Calculations on substitutional P on Si site 3 (1 Ge and 3 Si neighbours) in plane 5 of the a-Ti0.50(Si,Ge)0.50/Si0.5Ge0.5 contact (wide sample 3) with r²SCAN (VASP, relaxed) yield an energy change on segregation from the bulk of -0.69 eV, a change in electron barrier height (ΔΦB,n) of -0.390 eV and a dopant-induced volume change of -0.134 Å3.